{"formula": "Hg₃SeS₂", "sg": "Cc", "case": "hole-type charge carriers", "xc": "r²SCAN + spin-orbit coupling", "remark": "The undoped crystal's own electrons and holes change the coefficient by 10 μV/K or more up to 10¹⁹ per cm³ at 300 K, up to 10²⁰ at 600 K and up to 10²⁰ at 900 K, and the second set's often at heavier doping and lower temperature too. Those values, of which some even have their sign reversed, hang on the overlap, and on giving electrons and holes the same relaxation time. r2SCAN can close a real gap", "(S²σ/τ)_max at T = 300 K [×10¹⁰ W/(m K² s)]": 12, "(S²σ/τ)_max at T = 600 K [×10¹⁰ W/(m K² s)]": 33, "(S²σ/τ)_max at T = 900 K [×10¹⁰ W/(m K² s)]": 54}
{"formula": "TiSnO₃", "sg": "P2₁/m", "case": "electron transport", "xc": "HSE06 + spin-orbit coupling", "(S²σ/τ)_max at T = 300 K [×10¹⁰ W/(m K² s)]": 18, "(S²σ/τ)_max at T = 600 K [×10¹⁰ W/(m K² s)]": 36, "(S²σ/τ)_max at T = 900 K [×10¹⁰ W/(m K² s)]": 40}
{"formula": "SrYAgSeS₂", "sg": "Cmcm", "case": "hole-type charge carriers", "xc": "HSE06 + spin-orbit coupling", "(S²σ/τ)_max at T = 300 K [×10¹⁰ W/(m K² s)]": 8.3, "(S²σ/τ)_max at T = 600 K [×10¹⁰ W/(m K² s)]": 23, "(S²σ/τ)_max at T = 900 K [×10¹⁰ W/(m K² s)]": 35}
{"formula": "ScSb₃Te₆", "sg": "R3̄m", "case": "hole-type charge carriers", "xc": "HSE06 + spin-orbit coupling", "(S²σ/τ)_max at T = 300 K [×10¹⁰ W/(m K² s)]": 19, "(S²σ/τ)_max at T = 600 K [×10¹⁰ W/(m K² s)]": 31, "(S²σ/τ)_max at T = 900 K [×10¹⁰ W/(m K² s)]": 36}
{"formula": "AgAl₃As₂Se₂", "sg": "P4̄m2", "case": "electron transport", "xc": "HSE06 + spin-orbit coupling", "(S²σ/τ)_max at T = 300 K [×10¹⁰ W/(m K² s)]": 6.2, "(S²σ/τ)_max at T = 600 K [×10¹⁰ W/(m K² s)]": 26, "(S²σ/τ)_max at T = 900 K [×10¹⁰ W/(m K² s)]": 55}
{"formula": "ordered CdSn₀.₅Si₀.₅P₂", "sg": "I4̄", "case": "electron transport", "xc": "r²SCAN + spin-orbit coupling", "(S²σ/τ)_max at T = 300 K [×10¹⁰ W/(m K² s)]": 10, "(S²σ/τ)_max at T = 600 K [×10¹⁰ W/(m K² s)]": 34, "(S²σ/τ)_max at T = 900 K [×10¹⁰ W/(m K² s)]": 60}
{"formula": "ilmenite-type ZnTiO₃", "case": "hole-type charge carriers", "xc": "HSE06 + spin-orbit coupling", "(S²σ/τ)_max at T = 300 K [×10¹⁰ W/(m K² s)]": 44, "(S²σ/τ)_max at T = 600 K [×10¹⁰ W/(m K² s)]": 69, "(S²σ/τ)_max at T = 900 K [×10¹⁰ W/(m K² s)]": 75}
{"formula": "InPS₄", "sg": "I4̄", "case": "hole-type charge carriers", "xc": "HSE06 + spin-orbit coupling", "(S²σ/τ)_max at T = 300 K [×10¹⁰ W/(m K² s)]": 7.9, "(S²σ/τ)_max at T = 600 K [×10¹⁰ W/(m K² s)]": 23, "(S²σ/τ)_max at T = 900 K [×10¹⁰ W/(m K² s)]": 37}